1. Sn3Sb2Te3 in Amm2: DFT (r2SCAN) formation enthalpy -0.16 eV per atom
2. Al5CrMoLi in P4/mmm, non-spin-polarized: DFT (r2SCAN) formation enthalpy -0.16 eV per atom
3. CuLa2TlSe4 in Cmcm: r²SCAN+rVV10 formation enthalpy -1.58 eV per atom
4. YScB4C2 in Immm: DFT (r2SCAN) formation enthalpy -0.49 eV per atom
5. Ra2GeO4 in Pnma: DFT (r2SCAN) formation enthalpy -2.62 eV per atom
6. PdWP8 in P2/c: DFT (r2SCAN) formation enthalpy -0.20 eV per atom
7. half-Heusler NbCoSb in F-43m: DFT (r2SCAN) formation enthalpy -0.20 eV per atom
8. LaLi3O3 in P21/m: DFT (r2SCAN) formation enthalpy -2.48 eV per atom
9. IrNaB in P4/nmm: DFT (r2SCAN) formation enthalpy -0.25 eV per atom
10. Y4Rh9Ge5 in R-3m: DFT (r2SCAN) formation enthalpy -0.91 eV per atom
11. CaP in Fm-3m: DFT (PBE) formation enthalpy -0.70 eV per atom
12. PrB4C2 in I4/mmm: DFT (r2SCAN) formation enthalpy -0.12 eV per atom
13. CoLiH3 in Pm-3m: DFT (PBE) formation enthalpy -0.19 eV per atom
14. MgEu3Si2O8 in P21/c: DFT (r2SCAN) formation enthalpy -3.15 eV per atom
15. AsSCl in P21/c: rev-vdW-DF2 formation enthalpy -0.47 eV per atom
16. Ca3SbN in P63/mmc: hybrid DFT (HSE06) formation enthalpy -1.13 eV per atom